formula  system  theory  remark  impurity segregation energy from substitutional solution in bulk rhodium, energetically most favourable site (negative if bound) [eV]
Cu at the Σ3 (112)[1-10] symmetric tilt grain boundary in fcc Rh  one solute atom per 0.71 nm²  r2SCAN  this method missed its lab check  -0.15